DFT results

With r2SCAN+rVV10, we obtain for a vacuum-separated Hf₀.₅Zr₀.₅O₂ (011) slab containing 8 cation planes and constructed from the non-centrosymmetric orthorhombic structure (space group Pca2_1) (polar axis c, Hf and Zr in alternate planes, with 1 H2O taken up on each face and 1 × (H⁺ taken off on the positive face and H⁺ added on the negative face) per 37 Å² cell) (remark: not checked against measurements) an average bond length in cation layer 1 from the positive polar surface of 2.083 Å, an average bond length in cation layer 2 from the positive polar surface of 2.134 Å, an average bond length in cation layer 3 from the positive polar surface of 2.143 Å, an average bond length in cation layer 4 from the positive polar surface of 2.140 Å, an average bond length in cation layer 5 from the positive polar surface of 2.139 Å and an average bond length in cation layer 6 from the positive polar surface of 2.137 Å. Calculations on a free-standing (0001) film of 8 cation layers cut from α (corundum, R-3c) Al2O3 (indexed on a 4.8 × 4.8 × 13.0 Å cell, in-plane lattice relaxed, with areas as cut, bare) with r2SCAN+rVV10 (remark: not checked against measurements) yield a mean bond length in cation plane 1 from each surface, averaged over both sides of 1.804 Å, a mean bond length in cation plane 2 from each surface, averaged over both sides of 1.909 Å, a mean bond length in cation plane 3 from each surface, averaged over both sides of 1.912 Å and a mean bond length in cation plane 4 from each surface, averaged over both sides of 1.907 Å. With r2SCAN+rVV10, we obtain for a freestanding HfO₂ membrane with (001) faces and 6 cation layers, derived from the tetragonal P42/nmc polymorph (indexed on a 3.6 × 3.6 × 5.2 Å cell, with 1 HF taken up on each face per 25 Å² cell) (remark: not checked against measurements; the film left that phase as it relaxed, and what it became depends on the search; sensitive to the arrangement of H) a mean nearest-neighbor cation–anion distance in cation layer 1 from the face with higher E_vac of 2.087 Å, a mean nearest-neighbor cation–anion distance in cation layer 2 from the face with higher E_vac of 2.106 Å, a mean nearest-neighbor cation–anion distance in cation layer 3 from the face with higher E_vac of 2.109 Å, a mean nearest-neighbor cation–anion distance in cation layer 4 from the face with higher E_vac of 2.108 Å, a mean nearest-neighbor cation–anion distance in cation layer 5 from the face with higher E_vac of 2.108 Å and a mean nearest-neighbor cation–anion distance in cation layer 6 from the face with higher E_vac of 2.085 Å. With r2SCAN+rVV10, we obtain for a vacuum-separated ZrO₂ (111) slab containing 5 cation planes and constructed from the non-centrosymmetric orthorhombic structure (space group Pca2_1) (polar axis c, with 1 HCl taken up on each face per 46 Å² cell) (remark: not checked against measurements; it may have no barrier to the lower form; only metastable) an average bond length in cation layer 1 from the positive polar surface of 2.142 Å, an average bond length in cation layer 2 from the positive polar surface of 2.133 Å, an average bond length in cation layer 3 from the positive polar surface of 2.137 Å, an average bond length in cation layer 4 from the positive polar surface of 2.134 Å and an average bond length in cation layer 5 from the positive polar surface of 2.145 Å. With r2SCAN+rVV10, we obtain for the 6-cation-layer brookite TiO₂(100) slab in vacuum (indexed on a 9.2 × 5.4 × 5.1 Å cell, with 3 H2O taken up on each face per 28 Å² cell) (remark: not checked against measurements) a mean bond length in cation plane 1 from each surface, averaged over both sides of 1.920 Å, a mean bond length in cation plane 2 from each surface, averaged over both sides of 1.944 Å and a mean bond length in cation plane 3 from each surface, averaged over both sides of 1.944 Å.